* cubic potassium hexachlorotantalate(IV) (K₂TaCl₆) (Fm3̄m, no. 225): r2SCAN+rVV10 dNN(Ta–Cl) 2.40 Å, dNN(K–Cl) 3.46 Å
* orthorhombic Co₄AlGe (Pmc2₁, no. 26): r2SCAN mean atomic volume 11.5 Å^3/atom